Formula & System & Functional & Remark & Minimum He ion energy to give the threshold recoil [eV] & Minimum Ne ion energy to give the threshold recoil [eV] & Minimum Ar ion energy to give the threshold recoil [eV] & Minimum Kr ion energy to give the threshold recoil [eV] & Minimum Xe ion energy to give the threshold recoil [eV] & Minimum electron energy to give the threshold recoil [keV] \\
\hline
fully H-terminated Si(110) surface dosed with a further 3.2 H atoms per nm² & recoil ejection of H from the surface, kick along the outward normal to the H atom, which has 1 H-Si bond to the surface and is outermost, 1.25 nm² cell at 0 K & r2SCAN molecular dynamics & this method missed its lab check on differences between elements' cohesive energies; from the kinematics of one elastic head-on hit from behind, so not a sputtering threshold & 6.56 & 23.3 & 43.9 & 89.7 & 139 & 1.93 \\